Simulation summary

Task: estimate the DFT-r2SCAN result for Ni2HfSi2 [I4/mmm] (uniaxial [001] strain of +2%, laterally clamped).
Answer: resistivity times mean free path, ρλ (along c) 7.237 10⁻¹⁶ Ω m², energy relative to the unstrained cell 4.788 meV/atom and uniaxial stress, positive in tension 5.625 GPa

Q: What does DFT-PBEsol give for AlHfSc [P4/nmm] (at the lattice parameters of ScHfSn)?
A: The resistivity times mean free path, ρλ (along c) is 25.60 10⁻¹⁶ Ω m².

Task: estimate the DFT-r2SCAN result for Ga2AgHf [P4/mmm] (at the lattice parameters of NbAgGa2).
Answer: resistivity times mean free path, ρλ (along c) 9.343 10⁻¹⁶ Ω m²

Q: What does DFT-r2SCAN give for GaCuSr [P4/nmm]?
A: The resistivity times mean free path, ρλ (along c) is 44.76 10⁻¹⁶ Ω m².

Task: estimate the DFT-PBEsol result for Au2BaB2 [I4/mmm].
Answer: resistivity times mean free path, ρλ (along c) 20.38 10⁻¹⁶ Ω m²

Q: What does DFT-PBEsol give for GaScY [P4/nmm] (at the lattice parameters of YScSn)?
A: The resistivity times mean free path, ρλ (along c) is 26.39 10⁻¹⁶ Ω m².

Task: estimate the DFT-r2SCAN result for SnCuLu [P63mc].
Answer: resistivity times mean free path, ρλ (along c) 107.9 10⁻¹⁶ Ω m²

Task: estimate the DFT-r2SCAN result for Ru3MoTaTi [P3m1].
Answer: resistivity times mean free path, ρλ (along c) 8.780 10⁻¹⁶ Ω m²

Q: What does DFT-r2SCAN give for Y3Ru2Zn [P4/mmm]?
A: The resistivity times mean free path, ρλ (along c) is 15.56 10⁻¹⁶ Ω m².

Q: What does DFT-r2SCAN give for Al3Ir2Mg [P4/mmm]?
A: The resistivity times mean free path, ρλ (along c) is 11.28 10⁻¹⁶ Ω m².

Q: What does DFT-r2SCAN give for ZnNiBaAs2 [I-4m2]?
A: The resistivity times mean free path, ρλ (along c) is 26.40 10⁻¹⁶ Ω m².

Task: estimate the DFT-PBEsol result for Cu2Pt3Ca [P6/mmm].
Answer: resistivity times mean free path, ρλ (along c) 15.04 10⁻¹⁶ Ω m², Poisson's ratio (Hill average) 0.307, longitudinal speed of sound in a polycrystal 4.529 km/s, transverse speed of sound in a polycrystal 2.389 km/s and elastic Debye temperature 311.5 K

Task: estimate the DFT-PBEsol result for SnCuAu2Sr [I-4m2].
Answer: resistivity times mean free path, ρλ (along c) 18.33 10⁻¹⁶ Ω m²

Task: estimate the DFT-r2SCAN result for Sc2IrSn [P4/mmm].
Answer: resistivity times mean free path, ρλ (along c) 12.71 10⁻¹⁶ Ω m²

Q: What does DFT-r2SCAN give for Hf2TiN2 [R3m]?
A: The resistivity times mean free path, ρλ (along c) is 15.61 10⁻¹⁶ Ω m².

Q: What does DFT-PBEsol give for CuAgInPd [P4mm] (at the lattice parameters of PdAuAgCu)?
A: The resistivity times mean free path, ρλ (along c) is 10.14 10⁻¹⁶ Ω m².

Task: estimate the SG4 result for Sn2Sr [P-3m1].
Answer: resistivity times mean free path, ρλ (along c) 111.9 10⁻¹⁶ Ω m²

Q: What does DFT-PBEsol give for ScPd2Sb [I4/mmm]?
A: The resistivity times mean free path, ρλ (along c) is 75.73 10⁻¹⁶ Ω m², the Poisson's ratio (Hill average) is 0.405, the longitudinal speed of sound in a polycrystal is 4.349 km/s, the transverse speed of sound in a polycrystal is 1.736 km/s and the elastic Debye temperature is 226.5 K.

Q: What does DFT-PBEsol give for LaSrSi4 [I-4m2]?
A: The resistivity times mean free path, ρλ (along c) is 24.48 10⁻¹⁶ Ω m².

Task: estimate the DFT-r2SCAN result for SrZn2SnSi [I4mm].
Answer: resistivity times mean free path, ρλ (along c) 45.76 10⁻¹⁶ Ω m²

Q: What does DFT-r2SCAN give for CaRh2Zn2B [P4/mmm]?
A: The resistivity times mean free path, ρλ (along c) is 14.95 10⁻¹⁶ Ω m².

Task: estimate the DFT-PBEsol result for Au2AgCaBa [I-4m2].
Answer: resistivity times mean free path, ρλ (along c) 13.84 10⁻¹⁶ Ω m²

Q: What does DFT-PBEsol give for Zn5Rb [P6/mmm]?
A: The resistivity times mean free path, ρλ (along c) is 6.628 10⁻¹⁶ Ω m².

Q: What does DFT-r2SCAN give for Au2ZnCaBa [I-4m2]?
A: The resistivity times mean free path, ρλ (along c) is 16.41 10⁻¹⁶ Ω m².